crystal, symmetry, system, method, remark, result
hydroxylated (-111) face of monoclinic-phase HfO2 bearing 2.3 terminal and 2.3 bridging OH groups per square nanometer, -, "surface Hf atom (bonded to 6 O, and to O of the adsorbate; 1.6 Å below the adsorbate-free surface's top heavy atom) beside the adsorbed product of the step O-Hf(C5H5)(NMe2)2* + H2O → O-Hf(C5H5)(NMe2)(OH)* + HNMe2 (earlier: HfCp(NMe2)3 binds at O-H and loses NMe2 as HNMe2), surface coverage 0.76 nm⁻²", PBEsol ΔSCF on r²SCAN+rVV10 geometries, "its lab check passed, but had no case like this; its calibration, in a metal, may not carry over; the product may have lower forms; less sure for a transition metal in a compound", "Hf 4f7/2 binding energy (referenced to the vacuum level of the adsorbate-free surface, calibrated to one measured line) 21.13 eV"
α-quartz silicon(IV) oxide, "P3221, trigonal", "substitutional B impurity at the Si site neighboring a substitutional F impurity at the O site (B_Si–F_O), defect charge -1, electron spin 1/2, point symmetry ~C1", PBEsol on HSE06 geometries, this charge is never the stable one, integrated spin density summed over all B sites 0.01 electrons; integrated spin density summed over all F sites 0.11 electrons; integrated spin density summed over all O sites 0.26 electrons; integrated spin density summed over all Si sites 0.62 electrons